Simulation summary

F1 Ge1 Si1 Y3 (Pmm2), superlattice with 1/1 periodicity
functional: PBEsol
D(E) averaged from about 0.4 eV below to about 0.4 eV above E$_{F}$: 0.655 states/eV per atom